Calculated properties

SnPtS4 in Imma, on the lattice of SnPtSe4
functional: SCAN
calculated band gap: 1.2 eV

Mo3S4Te2 in P3m1, (0001)-plane biaxial strain: -1%
functional: PET-OMat-S+D3(BJ) (machine-learned potential)
total energy per atom referenced to zero strain: 3.051 meV atom⁻¹
mean in-plane normal stress in the tension-positive convention: -2.464 GPa

C4MnNS5 in C2/c, P = 2 GPa
functional: HSE06
calculated band gap: 1.6 eV

Sc4Si3GeO14 in R-3m
functional: MS-B86bl
threshold energy for strong absorption (10 per micrometer): 5.192 eV
reflectance at 589 nm: 12.50 %
refractive index at a wavelength of 589 nm: 2.094
optical extinction coefficient at a wavelength of 589 nm: 0.000
refractive index at a wavelength of 193 nm: 2.433
optical extinction coefficient at a wavelength of 193 nm: 0.984

Co2Ti in C2/m
functional: PET-OMat-S (machine-learned potential)
Voigt–Reuss–Hill shear modulus: 70.29 GPa
polycrystalline Young's modulus (Hill): 185.5 GPa
Poisson's ratio νH in the Hill approximation: 0.320
longitudinal sound speed in the polycrystalline material: 5.901 km s⁻¹
transverse sound velocity vt of the polycrystalline aggregate: 3.038 km s⁻¹
Debye temperature from elastic constants: 441.8 K

Sn3Fe2Hf in Cmmm
functional: TM
DOS within ~0.2 eV of EF: 0.764 states/eV per atom

InAu2Sb2 in P63/mmc, lattice fixed to that of Au2InBi2
functional: PBEsol
calculated band gap: 0.0 eV

InScY6N8 in P2/m
functional: MACE-MPA-0 (machine-learned potential)
remark: without LO-TO splitting
highest phonon wavenumber at q = 0 (without LO–TO splitting): 559 cm⁻¹